{"formula": "LaScAg2Cd2P4", "sg": "P3m1", "case": "1 + 1 superlattice", "xc": "PET-OMat-S (machine-learned potential)", "bulk modulus [GPa]": 75}
{"formula": "La2Y2Mg2AlGa", "sg": "Pma2", "case": "2 + 2 superlattice", "xc": "PET-OMat-S (machine-learned potential)", "bulk modulus [GPa]": 42}
{"formula": "BaCa2Zn2Cd2", "sg": "R-3m", "xc": "PET-MAD-S 1.6 (machine-learned potential)", "bulk modulus [GPa]": 29}
{"formula": "Pt2Ag", "sg": "P-3m1", "xc": "MACE-MPA-0 (machine-learned potential)", "bulk modulus [GPa]": 186}
{"formula": "ScGaGeTe", "sg": "P21/m", "case": "2 + 2 superlattice", "xc": "PET-OMat-S (machine-learned potential)", "bulk modulus [GPa]": 33}
{"formula": "Zn4SSeTe2", "sg": "I-4", "xc": "PET-MAD-S 1.6+D3(BJ) (machine-learned potential)", "bulk modulus [GPa]": 58}
{"formula": "Mg2Ag3Hg", "sg": "P-3m1", "xc": "MACE-MPA-0 (machine-learned potential)", "bulk modulus [GPa]": 63}
{"formula": "BaSrNi2Zn2Si4", "sg": "C222", "xc": "PET-OMat-S (machine-learned potential)", "bulk modulus [GPa]": 78}
{"formula": "Ti4InPb", "sg": "C2/m", "case": "2 + 2 superlattice", "xc": "PET-OMat-S (machine-learned potential)", "bulk modulus [GPa]": 98}
{"formula": "Zr4SiGe", "sg": "P4/mbm", "case": "2 + 2 superlattice", "xc": "PBEsol", "bulk modulus [GPa]": 132}
{"formula": "Fe2Co2PtNi", "sg": "P6mm", "case": "1 + 1 superlattice", "xc": "PET-OMat-S (machine-learned potential)", "bulk modulus [GPa]": 137}
{"formula": "MgCoPtIn", "sg": "P4/mmm", "case": "1 + 1 superlattice", "xc": "MACE-MPA-0 (machine-learned potential)", "bulk modulus [GPa]": 117}
{"formula": "Pt2Ge2TeSe", "sg": "P21", "case": "2 + 2 superlattice", "xc": "PET-MAD-S 1.6 (machine-learned potential)", "bulk modulus [GPa]": 121}
{"formula": "BaSrFe2Co2P4", "sg": "C222", "case": "1 + 1 superlattice", "xc": "PBEsol", "bulk modulus [GPa]": 103}
{"formula": "MoPdPt", "sg": "Cmmm", "case": "1 + 1 superlattice", "xc": "PBEsol", "bulk modulus [GPa]": 259}
{"formula": "Pd2AuSn", "sg": "Fm-3m", "xc": "PET-MAD-S 1.6 (machine-learned potential)", "bulk modulus [GPa]": 125}